Computed values

r2SCAN+rVV10 predicts that zincblende Al0.67Sc0.33N containing compensating cation vacancies (4.17% of cation sites) and nitrogen vacancies (4.17% of nitrogen sites) (stress-free, Al30Sc16N46 SQS supercell, one configuration) has a volume per cation of 23.21 Å^3.
r2SCAN+rVV10 predicts that wurtzite AlN with Y on 8.33% of the cation sites, with the dopants filling whole columns along c (stress-free, Al44Y4N48 cell, uniform polarization reversal through the layered hexagonal structure) has a volume per cation site (TS) of 20.71 Å^3, a (c/a)_TS of 1.296 and a theoretical band gap E_g (at the transition state) of 3.20 eV.
r2SCAN+rVV10 gives polar orthorhombic (Pca21) ZrO2 ((001) film at -3% biaxial strain, uniform polarization reversal with the polar and spacer layers swapping roles) a volume per cation site (TS) of 32.57 Å^3 and a theoretical band gap E_g (at the transition state) of 4.63 eV.
r2SCAN+rVV10 predicts that monoclinic ZrO2, space group P21/c, doped with yttrium (6.25% of cation sites) and containing 1.56% compensating oxygen vacancies (on a (111) polar-phase template at +3% epitaxial strain, in its own energetically favored orientation, one Zr30Y2O63 quasirandom configuration) has a volume per cation of 34.79 Å^3 and a σ_∥ (mean in-plane stress, tensile positive) of 0.3 GPa.
r2SCAN+rVV10 gives HfO2:Al (Pca2₁, 6.25% cation-site substitution, 1.56% of O sites vacant for charge balance) ((001) layer under equibiaxial strain of +1%, one Hf30Al2O63 special quasi-random cell, domain-wall-free polarization reversal through the tetragonal phase) (remark: the tetragonal structure is no minimum here, so the path may pass by others) a volume per cation site (TS) of 33.53 Å^3 and a theoretical band gap E_g (at the transition state) of 4.21 eV.
r2SCAN+rVV10 predicts that antipolar orthorhombic (Pbca) ZrO2 doped with 6.25 cat.% Cr, charge-compensated by oxygen vacancies on 1.56% of the O sites (stress-free, Zr30Cr2O63 SQS supercell, one configuration) has a volume per cation of 33.36 Å^3 and a total magnetization of the cell, spin only, initialized ferromagnetically of 6 μB.
r2SCAN+rVV10 gives polar orthorhombic (Pca21) ZrO2 with Al on 6.25% of the cation sites and compensating vacancies on 1.56% of the O sites ((001) film at -2% biaxial strain, one quasi-random Zr30Al2O63 cell) a volume per cation of 32.66 Å^3, an average anion off-centring along the polar direction, relative to the fluorite sites of 0.246 Å and a σ_∥ (mean in-plane stress, tensile positive) of -8.8 GPa.
r2SCAN+rVV10 predicts that Si-doped monoclinic HfO2 (P21/c) with 6.25% of cation sites substituted (on a (001) polar-phase template at +1% epitaxial strain, in its own energetically favored orientation, one Hf30Si2O64 quasirandom configuration) has a volume per cation of 33.89 Å^3 and a σ_∥ (mean in-plane stress, tensile positive) of -2.3 GPa.
r2SCAN+rVV10 predicts that Ti-doped polar orthorhombic ZrO2 (Pca2₁) with Ti on 6.25% of cation sites ((001) layer biaxially strained by -2%, one Zr30Ti2O64 quasirandom cell, no configurational averaging) has a volume per cation of 32.69 Å^3, an average anion off-centring along the polar direction, relative to the fluorite sites of 0.305 Å and a σ_∥ (mean in-plane stress, tensile positive) of -9.4 GPa.
r2SCAN+rVV10 gives Ti-doped polar orthorhombic HfO2 (Pca2₁) with Ti on 25% of cation sites (stress-free boundary conditions, one quasirandom Hf24Ti8O64 simulation cell, whole-cell polarization switching that swaps polar and spacer layers) a volume per cation site (TS) of 33.35 Å^3 and a theoretical band gap E_g (at the transition state) of 3.41 eV.
r2SCAN+rVV10 gives antipolar orthorhombic (Pbca) ZrO2 doped with 6.25 cat.% Bi, charge-compensated by oxygen vacancies on 1.56% of the O sites (stress-free, Zr30Bi2O63 SQS supercell, one configuration) a volume per cation of 34.14 Å^3.
r2SCAN+rVV10 gives Hf0.5Zr0.5O2:Y (Pca2₁, 6.25% cation-site substitution, 1.56% of O sites vacant for charge balance) ((001) layer biaxially strained by +3%, one Hf15Zr15Y2O63 quasirandom cell, no configurational averaging) a volume per cation of 35.33 Å^3, an average anion off-centring along the polar direction, relative to the fluorite sites of 0.232 Å and a σ_∥ (mean in-plane stress, tensile positive) of 11.0 GPa.
r2SCAN+rVV10 gives zinc blende AlN with Sc on 29.2% of the cation sites (stress-free, one quasi-random Al34Sc14N48 cell) a volume per cation of 22.94 Å^3.
r2SCAN+rVV10 gives Hf0.25Zr0.75O2:Sc (Pca2₁, 6.25% cation-site substitution, 1.56% of O sites vacant for charge balance) (stress-free, Zr23Hf7Sc2O63 SQS supercell, one configuration) a volume per cation of 33.71 Å^3 and an average anion off-centring along the polar direction, relative to the fluorite sites of 0.273 Å.
r2SCAN+rVV10 gives (Li, Zr) co-doped layered hexagonal GaN with 2.08% Li and 4.17% Zr on the cation sites, layers held flat (stress-free, Ga45Zr2LiN48 SQS supercell, one configuration) a volume per cation of 22.46 Å^3 and a c/a of 1.417.
r2SCAN+rVV10 predicts that ZrO2:(In,Ta) in the polar Pca2₁ phase, on 6.25% and 6.25% of cation sites respectively (stress-free boundary conditions, one quasirandom Zr28In2Ta2O64 simulation cell, whole-cell polarization switching that swaps polar and spacer layers) (remark: another path to the same state is lower) has a volume per cation site (TS) of 36.15 Å^3 and a theoretical band gap E_g (at the transition state) of 4.66 eV.
r2SCAN+rVV10 predicts that monoclinic Hf0.5Zr0.5O2, space group P21/c, doped with lutetium (6.25% of cation sites) and containing 1.56% compensating oxygen vacancies (on a (111) polar-phase template at +2% epitaxial strain, in its own energetically favored orientation, one Hf15Zr15Lu2O63 quasirandom configuration) has a volume per cation of 33.81 Å^3 and a σ_∥ (mean in-plane stress, tensile positive) of -2.3 GPa.
r2SCAN+rVV10 predicts that Pca2_1 Hf0.5Zr0.5O2:(Gd,Ga) with 3.12% Gd and 3.12% Ga on the cation sublattice and 1.56% charge-compensating V_O on the O sublattice (stress-free, single Hf15Zr15GdGaO63 special quasirandom structure, lowest-barrier path found without constraints for polarization reversal in 32 formula units) (remark: 4f levels left out) has a volume per cation site (TS) of 33.64 Å^3 and a theoretical band gap E_g (at the transition state) of 4.30 eV.
r2SCAN+rVV10 predicts that wurtzite-structure GaN with 16.7% of its cation sites occupied by Y (biaxially strained (0%) (0001) film, single Ga40Y8N48 SQS, coherent polarization reversal through the layered hexagonal phase) has a volume per cation site (TS) of 24.01 Å^3, a (c/a)_TS of 1.565 and a theoretical band gap E_g (at the transition state) of 2.09 eV.
r2SCAN+rVV10 predicts that wurtzite AlN with Mg on 16.7% of the cation sites and Zr on 16.7% of the cation sites ((0001) film at +3% biaxial strain, one quasi-random Al32Mg8Zr8N48 cell) has a volume per cation of 23.47 Å^3, a c/a of 1.454, an internal parameter u averaged over the cell of 0.4077 and a σ_∥ (mean in-plane stress, tensile positive) of 8.2 GPa.
r2SCAN+rVV10 gives layered hexagonal (held flat) Al0.75Sc0.25N with O on 6.25% of the anion sites and compensating vacancies on 2.08% of the cation sites (stress-free, one quasi-random Al35Sc12N45O3 cell) a volume per cation of 21.16 Å^3 and a c/a of 1.248.
r2SCAN+rVV10 gives o-HfO2:Zr (Pca2₁, 50% of cations) with the dopants filling successive neighbouring cation planes stacked along [100] (unclamped Hf16Zr16O64 supercell, homogeneous polarization inversion that interconverts the polar and nonpolar layers) (remark: another path to the same state is lower) a volume per cation site (TS) of 35.78 Å^3 and a theoretical band gap E_g (at the transition state) of 5.14 eV.
r2SCAN+rVV10 predicts that Sn-doped polar orthorhombic HfO2 (Pca2₁) with Sn on 25% of cation sites (stress-free, Hf24Sn8O64 SQS supercell, one configuration) has a volume per cation of 33.33 Å^3 and an average anion off-centring along the polar direction, relative to the fluorite sites of 0.249 Å.
r2SCAN+rVV10 predicts that wurtzite-structure Al0.67Sc0.33N with 33.3% of its cation sites occupied by Ga (stress-free, single Sc16Al16Ga16N48 special quasirandom structure, lowest-barrier path found without constraints for polarization reversal in 48 formula units) has a volume per cation site (TS) of 23.97 Å^3, a (c/a)_TS of 1.537 and a theoretical band gap E_g (at the transition state) of 3.07 eV.
r2SCAN+rVV10 gives wurtzite-structure Ga0.75Sc0.25N with 2.08% of its cation sites occupied by Lu (stress-free, single Ga35Sc12LuN48 special quasirandom structure, collective polarization reversal through the hexagonal-BN-like intermediate) a volume per cation site (TS) of 23.25 Å^3, a (c/a)_TS of 1.333 and a theoretical band gap E_g (at the transition state) of 1.96 eV.
r2SCAN+rVV10 gives ZrO2:(Gd,Ta) in the polar Pca2₁ phase, on 3.12% and 3.12% of cation sites respectively (stress-free, Zr30GdTaO64 SQS supercell, one configuration) a volume per cation of 34.03 Å^3 and an average anion off-centring along the polar direction, relative to the fluorite sites of 0.287 Å.
r2SCAN+rVV10 gives Sn-doped, O-deficient polar orthorhombic Pca2_1 ZrO2 with Sn on 6.25% of cation sites and uncompensated vacancies on 3.12% of O sites (zero stress, one Zr30Sn2O62 SQS supercell, coherent switching, oxygen moving across the cation planes, Pbcm pathway) a volume per cation site (TS) of 33.18 Å^3 and a theoretical band gap E_g (at the transition state) of 2.97 eV.
r2SCAN+rVV10 gives Ti-doped polar orthorhombic Hf0.5Zr0.5O2 (Pca2₁) with Ti on 6.25% of cation sites ((001) film, ε_xx = ε_yy = -1%, single SQS cell (Hf15Zr15Ti2O64), lowest unconstrained switching pathway found, 32 f.u. switched) a volume per cation site (TS) of 32.79 Å^3 and a theoretical band gap E_g (at the transition state) of 3.44 eV.
r2SCAN+rVV10 predicts that wurtzite AlN with La on 16.7% of the cation sites (stress-free, one quasi-random Al40La8N48 cell, uniform polarization reversal through the layered hexagonal structure) has a volume per cation site (TS) of 23.11 Å^3, a (c/a)_TS of 1.305 and a theoretical band gap E_g (at the transition state) of 2.19 eV.
r2SCAN+rVV10 gives layered hexagonal (held flat) AlN with B on 4.17% of the cation sites (clamped to the wurtzite phase's (0001) plane at 0% biaxial strain, one quasi-random Al46B2N48 cell) a volume per cation of 18.45 Å^3, a c/a of 1.455 and a σ_∥ (mean in-plane stress, tensile positive) of -30.6 GPa.
r2SCAN+rVV10 gives wurtzite-structure AlN with 8.33% of its cation sites occupied by Sc (biaxially strained (-2%) (0001) film, single Al44Sc4N48 SQS, coherent polarization reversal through the layered hexagonal phase) a volume per cation site (TS) of 18.60 Å^3, a (c/a)_TS of 1.472 and a theoretical band gap E_g (at the transition state) of 3.08 eV.
r2SCAN+rVV10 gives O-deficient orthorhombic Pca2_1 Hf0.5Zr0.5O2 with uncompensated vacancies on 1.56% of the O sites (stress-free, single Hf16Zr16O63 special quasirandom structure, collective polarization reversal through the nonpolar tetragonal intermediate) a volume per cation site (TS) of 33.50 Å^3 and a theoretical band gap E_g (at the transition state) of 1.65 eV.